Calculations on a Zr(Mo)⁰ center in ZrMo2 Laves phase (24-site supercell, μ_Zr at the Zr-rich limit) with MS-PBEl (remark: doubtful: it includes the strain energy of another functional's geometry) yield an E_f of 0.53 eV.
Calculations on a Se(O) center (next to 1 Nb) in wolframite InNbO4 (substituted fraction x = 1/16) with HSE06 yield a calculated widest band gap in the vicinity of the Fermi level of 3.582 eV and a calculated gap between the highest occupied and lowest unoccupied levels of 3.582 eV.
With PBEsol, we obtain for a neutral H interstitial in MoGaO4 [I41md] (36-atom cell) (remark: doubtful: the moment doesn't fit the electron count, so bands are partly filled on this k-mesh) a DOS near E_F (about ±0.4 eV) of 0.372 states/eV per atom, a spin polarisation near the Fermi level of 42.62 %, a net spin magnetic moment per cell of 6.427 Bohr magnetons and a largest single-site spin moment (m_max) of 0.828 Bohr magnetons.
Calculations on a V(Rh)⁰ center in YRhF6 [R-3] (32-atom supercell) with r2SCAN yield a net spin magnetic moment per cell of 3 Bohr magnetons and a largest single-site spin moment (m_max) of 0.576 Bohr magnetons.
With GW (G₀W₀@r2SCAN), we obtain for S substituting for O (site 3 of 9) in K3TaNb2O9 [Pm] (1 in 18) a calculated widest band gap in the vicinity of the Fermi level of 3.174 eV and a calculated gap between the highest occupied and lowest unoccupied levels of 3.174 eV.
Calculations on the Ta3NbC2N2 (11-20) surface [P-6m2] (t_film = 7.4 Å) with r2SCAN yield an E_surf of 2.91 J m⁻².
With r2SCAN, we obtain for Ta2WCo5 [Pmmm] a volume per atom of 12.6 Å³ per atom.
Calculations on an As(Ge) center (4-fold site) in Ca2Pd4SnGe3 [P-4m2] (substituted fraction x = 1/12) with r2SCAN yield a substitution energy of -0.14 eV.
Calculations on a Pt(Ge) center in MnGaGe [P4/nmm] (substituted fraction x = 1/8) with PBEsol+DMFT yield a highest long-lived on-site d-electron moment in the paramagnetic (PM) phase of 2.072 Bohr magnetons and a largest instantaneous d-shell magnetic moment of 2.671 Bohr magnetons.
Calculations on a Ni(N) center in pyrite-type GeN2 (substituted fraction x = 1/16) with r2SCAN yield a cell parameter a of 4.770 angstrom, a mean separation between the doped site and its nearest neighbour (NN) of 1.740 angstrom and a relative variation of the volume per atom of 5.980 %.
Calculations on a V(Sb)⁰ center (site 3 of 3) in AgSn2Sb3 [Cc] (36-atom supercell) with PBEsol yield a DOS near E_F (about ±0.4 eV) of 0.248 states/eV per atom.
Calculations on the (010) surface of Ti3Mo2Pt [Cmmm] (6.6 Å film) with r2SCAN yield an E_surf of 2.26 J m⁻².
Calculations on the Ir3Co (100) surface [Imm2] (t_film = 4.0 Å) with HSE06 (remark: doubtful) yield a work function Φ of 4.68 eV.
Calculations on the (111) surface of UAl3 [Pm-3m] (9.7 Å film) with LDA (remark: not the ground state; doubtful) yield a work function Φ of 3.82 eV.
Calculations on an As(Ta) center in Ta2O5 [Cmmm] (substituted fraction x = 1/12) with PBEsol yield a cell parameter a of 3.824 angstrom, a b-axis lattice constant of 12.92 angstrom, a c-axis lattice parameter of 3.827 angstrom, an average distance from the impurity site to the 6 nearest atoms of 1.867 angstrom and a relative variation of the volume per atom of -1.882 %.
With HSE06, we obtain for a Cl(O) center (next to 1 Ga and 1 Si) in Ca3Ga3Si2TaO14 [P321] (substituted fraction x = 1/28) (remark: doubtful: it includes the strain energy of another functional's geometry) a substitution energy of 5.35 eV.
Calculations on a two-dimensional crystal of CaC12 [P6/mmm] (3 monolayers) with vdW-DF-C09 yield a cleavage energy of 0.74 J m⁻².
With r2SCAN, we obtain for a (100) film of ScGeTe (about 10 Å thick (on the ordered crystal's own axes)) (remark: doubtful) a DOS near E_F (about ±0.2 eV) of 0.477 states/eV per atom.
Calculations on the RhCo2 (100) surface [P4/nmm] (t_film = 10.3 Å) with PBEsol yield a net spin moment of 1.22 μB per atom.
With PBEsol, we obtain for VMoAs4 [Cm] (remark: without LO-TO splitting) a top zone-centre optical mode of 331 1/cm.
Calculations on ullmannite-type IrSbSe [P213] with evGW0@PBEsol yield a calculated bandgap of 1.46 eV.
Calculations on the Mg4La2PtPd (010) surface [Amm2] (t_film = 10.7 Å) with WC (remark: doubtful: it includes the strain energy of another functional's geometry) yield an E_surf of 1.18 J m⁻².
With PBEsol, we obtain for ZrPd4Al3 [R-3m] a DOS near E_F (about ±0.2 eV) of 0.578 states/eV per atom, a Voigt–Reuss–Hill shear modulus of 40.46 GPa, a Young's modulus E in the Hill approximation of 111.3 GPa, an elastic constant C11 of 251.3 GPa, an elastic constant C12 of 114.6 GPa and an elastic constant C13 of 141.6 GPa.
Calculations on Co3Ni [Pmmn] with SevenNet-0 (machine-learned potential) yield a volume per atom of 10.8 Å³ per atom.
With r2SCAN+D4, we obtain for a V(Ga)⁰ center (next to 1 In and 3 Se) in InGa2TeSe2 [P3m1] (48-atom supercell) (remark: doubtful) a net spin magnetic moment per cell of 0.931 Bohr magnetons.
Calculations on a Ca(i)⁰ center in Ca2Rh3AlSi4 [P-4m2] (supercell size: 30 atoms, reference: pure elements) with r2SCAN+SOC (remark: doubtful: it includes the strain energy of another functional's geometry) yield an E_f of 3.02 eV.
Calculations on cubic perovskite PbGeO3 with r2SCAN yield a cell parameter a of 3.845 angstrom, a crystal density of 9.578 g/cc, an average nearest-neighbor distance of 2.082 angstrom and a mean interatomic distance between germanium and its 6 nearest neighbouring atoms of 1.922 angstrom. Measurements on PbGeO3 (phase not stated) find a density of 6.54 g/cm³ (single crystal).
With PBEsol, we obtain for a Cu(Pd) center (12-fold site) in La3Pd5Si [C2/m] (substituted fraction x = 1/20) a substitution energy of 1.08 eV.
With LDA, we obtain for the NbFeP (010) surface [Pnma] (t_film = 5.3 Å) (remark: doubtful: it includes the strain energy of another functional's geometry) an E_surf of 3.48 J m⁻².
With HSE03, we obtain for the AlNbO4 (001) surface [P2/c] (t_film = 12.2 Å) an ionization potential (IP) of 7.61 eV.
With optB88-vdW, we obtain for the Ag2GeS2Te (100) surface [Imm2] (t_film = 6.2 Å) (remark: doubtful: it includes the strain energy of another functional's geometry) an E_surf of 0.43 J m⁻².
With rVV10, we obtain for Cu2CrS4 [P-42m] a formation energy per atom of -0.48 eV/atom.